First-principles data

HfSnS2Te2 [P-3m1] (+2% biaxial strain in the (0001) plane, other dimensions held) was studied in r²SCAN+rVV10, where its density of states within about 0.2 eV of the Fermi level equals 0.156 states/eV per atom. Within r²SCAN+D3(BJ), monoclinic TiSnSSe$_3$ [Cm] is found to have a density of states within about 0.2 eV of the Fermi level of 0.241 states/eV per atom. monoclinic Mg$_4$AuCu$_2$Al [C2/m] was studied in HSE06 hybrid DFT (remark: doubtful), where its density of states within about 0.2 eV of the Fermi level equals 0.214 states/eV per atom. Within r2SCAN meta-GGA, IrCu3 [C2/m] is found to have a density of states within about 0.2 eV of the Fermi level of 0.649 states/eV per atom and a mean Fermi velocity of 3.907 10⁵ m/s. Sc3SiS2 [Immm] (-0.5% biaxial strain in the (001) plane) was studied in HSE06 hybrid DFT, where its density of states within about 0.2 eV of the Fermi level equals 0.234 states/eV per atom, its energy relative to the unstrained cell equals 0.636 meV/atom and its mean in-plane stress, positive in tension equals -1.059 GPa. Within DFT (PBEsol), orthorhombic YZnGa [Imm2] (uniaxial strain ε = -2% along [001]) is found to have a density of states within about 0.2 eV of the Fermi level of 0.629 states/eV per atom, an energy relative to the unstrained cell of 3.259 meV/atom and a uniaxial stress, positive in tension of -2.482 GPa. orthorhombic Sc$_3$RhCu$_2$Ge$_3$ [Amm2] was studied in AM05, where its density of states within about 0.2 eV of the Fermi level equals 0.550 states/eV per atom. Within DFT-LDA, orthorhombic MoRu$_2$B$_4$ [Immm] (fixed MoFe$_2$B$_4$ cell) is found to have a density of states within about 0.2 eV of the Fermi level of 0.492 states/eV per atom. trigonal Ta$_2$MoS$_4$Te$_2$ [P3m1] was studied in DFT-LDA, where its density of states within about 0.2 eV of the Fermi level equals 0.717 states/eV per atom. Within DFT (PBEsol), tetragonal Cu$_8$Ga [I4/mmm] (uniaxial strain ε = -1% along [001]) is found to have a density of states within about 0.2 eV of the Fermi level of 0.325 states/eV per atom, an energy relative to the unstrained cell of 0.201 meV/atom and a uniaxial stress, positive in tension of -0.463 GPa. Within HSE06 hybrid DFT, NbW2Se4Te2 [P3m1] is found to have a density of states within about 0.2 eV of the Fermi level of 0.412 states/eV per atom. tetragonal TaCo$_4$Si$_5$ [P4/mmm] (fixed TaCo$_4$Al$_5$ cell) was studied in optB86b-vdW, where its density of states within about 0.2 eV of the Fermi level equals 0.776 states/eV per atom, its spin polarisation near the Fermi level equals -41.09 % and its largest spin moment on one atom equals 0.605 μB.